Computed values

cobalt (space group Fm-3m, cubic), vacancy-trapped boron, FM spin configuration / PBEsol on rescaled RPBE geometries (remark: not checked against measurements) / common logarithm of the vacancy content per matrix atom that puts half of the B in B–vacancy complexes at 100 °C: -23.4 / common logarithm of the vacancy content per matrix atom that puts half of the B in B–vacancy complexes at 400 °C: -13.9 / common logarithm of the vacancy content per matrix atom that puts half of the B in B–vacancy complexes at 800 °C: -9.6
RuAl (space group Pm-3m), B trapped at a vacancy of Al / PBEsol on rescaled r²SCAN geometries (remark: not checked against measurements; the lone vacancy reconstructs, with one Ru atom moved from its own site to a site of Al) / common logarithm of the vacancy content per matrix atom that puts half of the B in B–vacancy complexes at 100 °C: -38.1 / common logarithm of the vacancy content per matrix atom that puts half of the B in B–vacancy complexes at 400 °C: -21.3 / common logarithm of the vacancy content per matrix atom that puts half of the B in B–vacancy complexes at 800 °C: -13.5